Formula & Theory & Remark & Formation energy when neutral (from fcc Ni, H2 gas and bcc W) [eV] \\
\hline
Ni on W's site beside an adatom of H in free-standing monolayer 2H-WSe2 & r2SCAN+rVV10 & not checked against measurements & 3.22 \\